DFT results

compound; symmetry; case; method; force from third-order IFCs as % of that from second-order IFCs at classical thermal displacements; 4ph percentage of the scattering rate of heat-carrying modes; percent of lattice heat conduction due to interband phonon tunneling
C40 CrSi2; P6222; at 600 K; r²SCAN; 15; 10; 4
CaTaAsO6; P-31c; at 600 K; r²SCAN; 18; 8; 16
NaZnF3; Pnma; calculated at 300 K; r²SCAN; 25; 22; 34
Sr2AuF6; Cmce; calculated at 300 K; r²SCAN; 25; 12; 11